Calculated properties

We ran DFT-HSE06 on the S-Sr pair (S<sub>O</sub>–Sr<sub>Hf</sub>) in m-HfO<sub>2</sub> (charge -1, spin 1/2, on the O site with 3 Hf at a mean 2.08 Å, about C1 symmetry, nucleus: O with 3 Hf at 2.09 to 2.15 Å, 2.56 Å from the atom with the most spin) (remark: this charge is never the stable one; the sign means little, as η is near 1) and found that its nuclear quadrupole coupling constant of ¹⁷O is 1.44 MHz and its η<sub>EFG</sub> is 0.97.
When Ga on Zr's site next to Nb on Zr's site in monoclinic ZrO2 in P21/c (charge -1, spin 1/2, about C1 symmetry, nucleus: O with 3 Zr at 2.15 to 2.27 Å and 1 Nb at 2.19 Å, 2.19 Å from the atom with the most spin) is calculated with r2SCAN on HSE06 geometries, the nuclear quadrupole coupling constant of ¹⁷O is -1.03 MHz and the Voronoi spin population of the atom is 0.036 electrons.
When the Mg-W pair (Mg<sub>Hf</sub>–W<sub>Hf</sub>) in ordered Hf<sub>0.5</sub>Zr<sub>0.5</sub>O<sub>2</sub> in Pc (polar orthorhombic phase, Hf and Zr in alternate (001) planes, charge +1, spin 1/2, about C1 symmetry, nucleus: O with 2 Hf at 2.02 to 2.20 Å and 1 Zr at 2.16 Å, 2.64 Å from the atom with the most spin) is calculated with r2SCAN on HSE06 geometries, the nuclear quadrupole coupling constant of ¹⁷O is 1.66 MHz and the Voronoi spin population of the atom is 0.071 electrons.
When the Hf-Zn pair (Hf<sub>Al</sub>–Zn<sub>Al</sub>) in α-Al<sub>2</sub>O<sub>3</sub> (charge -1, spin 1/2, about C1 symmetry, nucleus: O with 2 Al at 1.78 to 1.88 Å, 1 Zn at 1.96 Å and 1 Hf at 2.13 Å, 2.13 Å from the atom with the most spin) is calculated with r2SCAN on HSE06 geometries, the nuclear quadrupole coupling constant of ¹⁷O is 2.34 MHz and the Voronoi spin population of the atom is 0.045 electrons.